Computed values

Formula	System	Method	Remark	Result
amorphous indium gallium oxide with an atomic In:Ga ratio of 1:2	O atom (neighbours Ga at 1.80 Å (which has 3 O), In at 2.10 Å (6 O), In at 2.24 Å (7 O); 2.86 Å from the defect) at an O vacancy with one H 2.4 Å away (charge 0; as H on metal; the missing O was bonded to 2 In and 1 Ga; the metals nearest to the vacant site are Ga at 1.7 Å, In at 2.0 Å, In at 2.6 Å, In at 3.1 Å and Ga at 3.5 Å)	r2SCAN	a learned potential made the glass; this form is never the stable one in HSE06	s-channel spin population in the atom's projector augmented-wave sphere 0.006 electrons; atomic p spin population (PAW sphere) 0.050 electrons
a-InGaZnO (In:Ga:Zn = 2:1:2)	H atom (neighbours Zn at 1.69 Å (which has 2 O), In at 1.84 Å (4 O); nearest O at 2.78 and 2.79 Å) at an O vacancy holding one H (charge 0; as H on metal; the missing O was bonded to 2 In and 1 Zn; nearest metals Zn at 1.8 Å, In at 2.2 Å, In at 2.3 Å, Zn at 2.9 Å and Ga at 3.5 Å)	LAK on r²SCAN geometries	a learned potential made the glass; it may ionize in a larger cell; this form is never the stable one in HSE06	s-channel spin population in the atom's projector augmented-wave sphere 0.006 electrons
amorphous InGaZnO4	Zn atom (neighbours O at 1.90, 1.92 and 2.01 Å; nearest metal In at 2.95 Å; 1.65 Å from the defect) with the most spin in its sphere at an O vacancy with one H 3.5 Å away (charge 0; as H on metal; the missing O was bonded to 1 In, 1 Ga and 2 Zn; the metals nearest to the vacant site are Zn at 1.6 Å, Ga at 2.1 Å, Zn at 2.2 Å, Zn at 2.2 Å and Zn at 3.6 Å)	HSE06 on r²SCAN geometries	a learned potential made the glass; this form is never the stable one in HSE06	s-channel spin population in the atom's projector augmented-wave sphere 0.030 electrons; atomic p spin population (PAW sphere) 0.041 electrons; d-orbital spin population in the atom's PAW sphere 0.006 electrons
a-InGaZnO (In:Ga:Zn = 1:1:2)	Zn atom (neighbours O at 1.99, 2.03, 2.03 and 2.05 Å; H at 2.02 Å; nearest metal Zn at 2.87 Å; 2.02 Å from the defect) at an O vacancy holding one H (charge 0; as H on metal; the missing O was bonded to 1 In, 1 Ga and 2 Zn; nearest metals In at 1.6 Å, Zn at 2.3 Å, Zn at 2.4 Å, Ga at 2.4 Å and Ga at 3.5 Å)	HSE06 on r²SCAN geometries	a learned potential made the glass; this form is never the stable one in HSE06	s-channel spin population in the atom's projector augmented-wave sphere 0.004 electrons; atomic p spin population (PAW sphere) 0.004 electrons; d-orbital spin population in the atom's PAW sphere 0.005 electrons
amorphous gallium zinc oxide with an atomic Ga:Zn ratio of 2:1	O atom (neighbours Ga at 1.83 Å (which has 4 O), Ga at 1.83 Å (3 O), Zn at 1.99 Å (4 O); 3.3 Å from the defect) at an O vacancy (charge +1; the missing O was bonded to 2 Ga and 1 Zn; nearest metals Ga at 1.8 Å, Zn at 1.9 Å, Ga at 2.2 Å, Ga at 2.7 Å and Zn at 3.3 Å)	HSE06 on r²SCAN geometries	a learned potential made the glass; this form is never the stable one in HSE06	s-channel spin population in the atom's projector augmented-wave sphere 0.006 electrons; atomic p spin population (PAW sphere) 0.055 electrons
amorphous Ga2O3	H atom (neighbours Ga at 1.54 Å (which has 3 O), Ga at 1.93 Å (4 O); nearest O at 2.38 and 2.50 Å) at an O vacancy with one H 2.9 Å away (charge 0; as H on metal; the missing O was bonded to 3 Ga; the metals nearest to the vacant site are Ga at 1.4 Å, Ga at 1.8 Å, Ga at 2.6 Å, Ga at 3.4 Å and Ga at 3.5 Å)	LAK on r²SCAN geometries	a learned potential made the glass; this form is never the stable one in HSE06	s-channel spin population in the atom's projector augmented-wave sphere 0.001 electrons
amorphous indium zinc oxide with an atomic In:Zn ratio of 1:2	H atom (neighbours Zn at 1.75 Å (which has 5 O), Zn at 1.77 Å (4 O); nearest O at 2.44 and 2.54 Å) at an O vacancy with one H 2.0 Å away (charge 0; as H on metal; the missing O was bonded to 2 In and 2 Zn; the metals nearest to the vacant site are Zn at 1.9 Å, In at 2.0 Å, In at 2.2 Å, Zn at 3.0 Å and Zn at 3.3 Å)	HSE06 on r²SCAN geometries	a learned potential made the glass; it may ionize in a larger cell; this form is never the stable one in HSE06	s-channel spin population in the atom's projector augmented-wave sphere 0.026 electrons
a-InGaZnO (In:Ga:Zn = 1:4:1)	Ga atom (neighbours O at 1.88, 1.90, 1.94 and 2.34 Å; nearest metal Zn at 2.84 Å; 1.65 Å from the defect) with the most spin in its sphere at an O vacancy (charge +1; the missing O was bonded to 2 Ga and 1 Zn; nearest metals Ga at 1.7 Å, Zn at 1.7 Å, Ga at 2.9 Å, Ga at 3.1 Å and Ga at 3.3 Å)	r2SCAN	a learned potential made the glass; this form is never the stable one in HSE06	s-channel spin population in the atom's projector augmented-wave sphere 0.122 electrons; atomic p spin population (PAW sphere) 0.091 electrons; d-orbital spin population in the atom's PAW sphere 0.004 electrons
a-InGaZnO (In:Ga:Zn = 1:1:4)	Zn atom (neighbours O at 2.05, 2.09, 2.09 and 2.21 Å; H at 1.89 Å; nearest metal Ga at 2.90 Å; 1.7 Å from the defect) at an O vacancy holding one H (charge 0; as H on metal; the missing O was bonded to 1 Ga and 2 Zn; nearest metals Zn at 1.7 Å, Ga at 1.8 Å, Zn at 2.1 Å, Zn at 3.1 Å and Zn at 3.2 Å)	HSE06 on r²SCAN geometries	a learned potential made the glass; it may ionize in a larger cell; this form is never the stable one in HSE06	s-channel spin population in the atom's projector augmented-wave sphere 0.007 electrons; atomic p spin population (PAW sphere) 0.013 electrons; d-orbital spin population in the atom's PAW sphere 0.016 electrons
a-InGaZnO (In:Ga:Zn = 10:1:1)	O atom (neighbours Ga at 1.90 Å (which has 4 O), Zn at 2.03 Å (5 O), In at 2.20 Å (3 O), In at 2.29 Å (5 O); 4.51 Å from the defect) at an O vacancy holding one H (charge 0; as H on metal; the missing O was bonded to 3 In and 1 Ga; nearest metals Ga at 1.8 Å, In at 2.3 Å, In at 2.5 Å, In at 2.8 Å and In at 3.5 Å)	r2SCAN	a learned potential made the glass; it may ionize in a larger cell; this form is never the stable one in HSE06	s-channel spin population in the atom's projector augmented-wave sphere 0.005 electrons; atomic p spin population (PAW sphere) 0.052 electrons
a-InGaZnO (In:Ga:Zn = 2:3:1)	In atom (neighbours O at 2.05, 2.10, 2.14, 2.40 and 2.49 Å; nearest metal Ga at 3.15 Å; 2.13 Å from the defect) at an O vacancy holding one H (charge 0; as H on metal; the missing O was bonded to 2 In and 2 Ga; nearest metals Ga at 2.0 Å, In at 2.1 Å, Ga at 2.2 Å, In at 2.2 Å and Zn at 3.4 Å)	LAK on r²SCAN geometries	a learned potential made the glass; it may ionize in a larger cell; this form is never the stable one in HSE06	s-channel spin population in the atom's projector augmented-wave sphere 0.021 electrons; atomic p spin population (PAW sphere) 0.008 electrons; d-orbital spin population in the atom's PAW sphere 0.003 electrons
a-InGaZnO (In:Ga:Zn = 1:3:2)	O atom (neighbours Ga at 1.81 Å (which has 4 O), Ga at 1.82 Å (3 O); 3.04 Å from the defect) at an O vacancy with one H 3.6 Å away (charge 0; as H on metal; the missing O was bonded to 1 Ga and 3 Zn; the metals nearest to the vacant site are Zn at 1.4 Å, Ga at 1.8 Å, Ga at 3.2 Å, Zn at 3.4 Å and Ga at 3.6 Å)	r2SCAN	a learned potential made the glass; this form is never the stable one in HSE06	s-channel spin population in the atom's projector augmented-wave sphere 0.002 electrons; atomic p spin population (PAW sphere) 0.050 electrons
amorphous indium zinc oxide with an atomic In:Zn ratio of 1:5	O atom (neighbours Zn at 1.89 Å (which has 3 O), Zn at 1.97 Å (4 O), Zn at 2.01 Å (4 O), In at 2.23 Å (4 O); 3.37 Å from the defect) at an O vacancy holding one H (charge 0; as H on metal; the missing O was bonded to 3 In; nearest metals In at 2.1 Å, In at 2.2 Å, In at 2.8 Å, In at 3.5 Å and Zn at 3.6 Å)	HSE06 on r²SCAN geometries	a learned potential made the glass; it may ionize in a larger cell; this form is never the stable one in HSE06	s-channel spin population in the atom's projector augmented-wave sphere 0.009 electrons; atomic p spin population (PAW sphere) 0.056 electrons
amorphous gallium zinc oxide with an atomic Ga:Zn ratio of 1:1	Ga atom (neighbours O at 1.81, 1.88, 1.89, 2.04 and 2.08 Å; nearest metal Ga at 2.87 Å; 4.92 Å from the defect) at an O vacancy holding one H (charge 0; as H on metal; the missing O was bonded to 2 Ga and 1 Zn; nearest metals Ga at 1.7 Å, Ga at 1.9 Å, Zn at 2.3 Å, Zn at 3.0 Å and Zn at 3.3 Å)	LAK on r²SCAN geometries	a learned potential made the glass; it may ionize in a larger cell; this form is never the stable one in HSE06	s-channel spin population in the atom's projector augmented-wave sphere 0.008 electrons; atomic p spin population (PAW sphere) 0.006 electrons; d-orbital spin population in the atom's PAW sphere 0.001 electrons
a-InGaZnO (In:Ga:Zn = 5:1:6)	In atom (neighbours O at 2.09, 2.19, 2.26 and 2.30 Å; nearest metal Zn at 2.90 Å; 1.79 Å from the defect) with the most spin in its sphere at an O vacancy with one H 2.4 Å away (charge 0; as H on metal; the missing O was bonded to 2 In and 2 Zn; the metals nearest to the vacant site are In at 1.8 Å, In at 2.0 Å, In at 2.5 Å, Zn at 2.5 Å and Zn at 2.8 Å)	HSE06 on r²SCAN geometries	a learned potential made the glass; it may ionize in a larger cell; this form is never the stable one in HSE06	s-channel spin population in the atom's projector augmented-wave sphere 0.101 electrons; atomic p spin population (PAW sphere) 0.056 electrons; d-orbital spin population in the atom's PAW sphere 0.011 electrons
amorphous In-Ga oxide (In:Ga = 1:5)	In atom (neighbours O at 2.05, 2.07, 2.10, 2.16 and 2.18 Å; nearest metal Ga at 2.99 Å; 4.82 Å from the defect) at an O vacancy (charge +1; the missing O was bonded to 3 Ga; nearest metals Ga at 1.9 Å, Ga at 2.0 Å, Ga at 2.4 Å, Ga at 2.9 Å and In at 3.7 Å)	LAK on r²SCAN geometries	a learned potential made the glass; this form is never the stable one in HSE06	s-channel spin population in the atom's projector augmented-wave sphere 0.002 electrons; atomic p spin population (PAW sphere) 0.002 electrons; d-orbital spin population in the atom's PAW sphere 0.001 electrons
a-InGaZnO (In:Ga:Zn = 1:3:6)	H atom (neighbours Ga at 1.59 Å (which has 3 O), Ga at 2.09 Å (3 O); nearest O at 2.56 and 2.56 Å) at an O vacancy holding one H (charge 0; as H on metal; the missing O was bonded to 2 Ga and 2 Zn; nearest metals Ga at 1.8 Å, Ga at 2.1 Å, Zn at 2.5 Å, Zn at 2.9 Å and Zn at 2.9 Å)	r2SCAN	a learned potential made the glass; this form is never the stable one in HSE06	s-channel spin population in the atom's projector augmented-wave sphere 0.007 electrons
a-InGaZnO (In:Ga:Zn = 5:1:3)	In atom (neighbours O at 2.07, 2.10, 2.12, 2.15 and 2.29 Å; nearest metal In at 3.21 Å; 3.31 Å from the defect) at an O vacancy with one H 2.4 Å away (charge 0; as H on metal; the missing O was bonded to 2 In, 1 Ga and 1 Zn; the metals nearest to the vacant site are In at 2.0 Å, In at 2.0 Å, In at 2.6 Å, In at 3.3 Å and Ga at 3.5 Å)	HSE06 on r²SCAN geometries	a learned potential made the glass; the structure isn't a minimum in HSE06; it may ionize in a larger cell; this form is never the stable one in HSE06	s-channel spin population in the atom's projector augmented-wave sphere 0.006 electrons; atomic p spin population (PAW sphere) 0.001 electrons; d-orbital spin population in the atom's PAW sphere 0.000 electrons
amorphous indium gallium oxide with an atomic In:Ga ratio of 1:1	O atom (neighbours Ga at 1.96 Å (which has 5 O), Ga at 1.99 Å (4 O), In at 2.31 Å (6 O), In at 2.41 Å (7 O); 2.33 Å from the defect) at an O vacancy with one H 3.1 Å away (charge 0; as H on metal; the missing O was bonded to 1 In and 2 Ga; the metals nearest to the vacant site are Ga at 1.9 Å, Ga at 2.2 Å, In at 2.2 Å, Ga at 2.6 Å and Ga at 3.5 Å)	HSE06 on r²SCAN geometries	a learned potential made the glass; it may ionize in a larger cell; this form is never the stable one in HSE06	s-channel spin population in the atom's projector augmented-wave sphere 0.005 electrons; atomic p spin population (PAW sphere) 0.046 electrons
amorphous In-Ga-Zn oxide (In:Ga:Zn = 1:2:1)	Ga atom (neighbours O at 1.80, 1.85 and 1.86 Å; nearest metal Zn at 2.81 Å; 1.59 Å from the defect) with the most spin in its sphere at an O vacancy with one H 2.0 Å away (charge 0; as H on metal; the missing O was bonded to 2 Ga and 1 Zn; the metals nearest to the vacant site are Ga at 1.6 Å, Zn at 2.1 Å, Ga at 2.3 Å, Ga at 3.1 Å and Zn at 3.1 Å)	r2SCAN	a learned potential made the glass; this form is never the stable one in HSE06	s-channel spin population in the atom's projector augmented-wave sphere 0.076 electrons; atomic p spin population (PAW sphere) 0.107 electrons; d-orbital spin population in the atom's PAW sphere 0.012 electrons
amorphous gallium zinc oxide with an atomic Ga:Zn ratio of 1:2	Zn atom (neighbours O at 2.00, 2.00, 2.02, 2.13 and 2.23 Å; nearest metal Ga at 2.99 Å; 4.88 Å from the defect) at an O vacancy holding one H (charge 0; as H on metal; the missing O was bonded to 1 Ga and 2 Zn; nearest metals Zn at 1.7 Å, Ga at 1.9 Å, Zn at 2.3 Å, Zn at 3.2 Å and Zn at 3.4 Å)	LAK on r²SCAN geometries	a learned potential made the glass; it may ionize in a larger cell; this form is never the stable one in HSE06	s-channel spin population in the atom's projector augmented-wave sphere 0.004 electrons; atomic p spin population (PAW sphere) 0.003 electrons; d-orbital spin population in the atom's PAW sphere 0.002 electrons
a-InGaZnO (In:Ga:Zn = 4:1:1)	In atom (neighbours O at 2.04, 2.06, 2.20, 2.25, 2.43 and 2.45 Å; nearest metal Zn at 2.94 Å; 5.48 Å from the defect) at an O vacancy with one H 4.0 Å away (charge 0; as H on metal; the missing O was bonded to 3 In and 1 Ga; the metals nearest to the vacant site are In at 1.8 Å, In at 1.9 Å, In at 2.5 Å, In at 3.3 Å and In at 3.4 Å)	LAK on r²SCAN geometries	a learned potential made the glass; it may ionize in a larger cell; this form is never the stable one in HSE06	s-channel spin population in the atom's projector augmented-wave sphere 0.002 electrons; atomic p spin population (PAW sphere) 0.001 electrons; d-orbital spin population in the atom's PAW sphere 0.001 electrons
amorphous gallium zinc oxide with an atomic Ga:Zn ratio of 1:5	Zn atom (neighbours O at 1.95 and 2.00 Å; H at 1.64 Å; nearest metal Ga at 3.08 Å; 1.64 Å from the defect) at an O vacancy holding one H (charge 0; as H on metal; the missing O was bonded to 4 Zn; nearest metals Zn at 1.9 Å, Zn at 2.0 Å, Zn at 2.1 Å, Zn at 2.4 Å and Zn at 3.6 Å)	LAK on r²SCAN geometries	a learned potential made the glass; this form is never the stable one in HSE06	s-channel spin population in the atom's projector augmented-wave sphere -0.004 electrons; atomic p spin population (PAW sphere) 0.005 electrons; d-orbital spin population in the atom's PAW sphere 0.007 electrons
a-InGaZnO (In:Ga:Zn = 2:1:3)	Zn atom (neighbours O at 1.98, 1.98 and 2.00 Å; H at 1.62 Å; nearest metal Zn at 2.71 Å; 1.62 Å from the defect) at an O vacancy with one H 2.9 Å away (charge 0; as H on metal; the missing O was bonded to 3 In; the metals nearest to the vacant site are In at 2.1 Å, In at 2.5 Å, In at 2.6 Å, Ga at 2.7 Å and Ga at 3.1 Å)	HSE06 on r²SCAN geometries	a learned potential made the glass; the structure isn't a minimum in HSE06; it may ionize in a larger cell; this form is never the stable one in HSE06	s-channel spin population in the atom's projector augmented-wave sphere 0.002 electrons; atomic p spin population (PAW sphere) 0.004 electrons; d-orbital spin population in the atom's PAW sphere 0.001 electrons
amorphous indium gallium oxide with an atomic In:Ga ratio of 2:1	In atom (neighbours O at 2.05, 2.07, 2.25, 2.33, 2.42 and 2.45 Å; nearest metal Ga at 3.09 Å; 3.94 Å from the defect) at an O vacancy (charge +1; the missing O was bonded to 2 In and 1 Ga; nearest metals Ga at 1.8 Å, In at 2.1 Å, In at 2.3 Å, In at 3.2 Å and Ga at 3.3 Å)	LAK on r²SCAN geometries	a learned potential made the glass; the structure isn't a minimum in HSE06; it may ionize in a larger cell; this form is never the stable one in HSE06	s-channel spin population in the atom's projector augmented-wave sphere 0.005 electrons; atomic p spin population (PAW sphere) -0.001 electrons; d-orbital spin population in the atom's PAW sphere 0.000 electrons
a-InGaZnO (In:Ga:Zn = 3:1:1)	H atom (neighbours Zn at 1.74 Å (which has 3 O), In at 1.93 Å (5 O); nearest O at 2.46 and 2.49 Å) at an O vacancy holding one H (charge 0; as H on metal; the missing O was bonded to 2 In and 1 Zn; nearest metals In at 1.9 Å, Zn at 2.0 Å, In at 2.5 Å, Ga at 3.3 Å and In at 3.5 Å)	LAK on r²SCAN geometries	a learned potential made the glass; it may ionize in a larger cell; this form is never the stable one in HSE06	s-channel spin population in the atom's projector augmented-wave sphere 0.020 electrons
amorphous In-Ga-Zn oxide (In:Ga:Zn = 3:2:1)	In atom (neighbours O at 2.10, 2.12, 2.14, 2.15 and 2.18 Å; nearest metal Zn at 3.10 Å; 4.58 Å from the defect) at an O vacancy with one H 3.3 Å away (charge 0; as H on metal; the missing O was bonded to 1 Ga and 3 Zn; the metals nearest to the vacant site are Ga at 1.7 Å, In at 1.9 Å, Zn at 2.2 Å, Ga at 3.3 Å and In at 3.8 Å)	HSE06 on r²SCAN geometries	a learned potential made the glass; this form is never the stable one in HSE06	s-channel spin population in the atom's projector augmented-wave sphere 0.003 electrons; atomic p spin population (PAW sphere) 0.002 electrons; d-orbital spin population in the atom's PAW sphere 0.001 electrons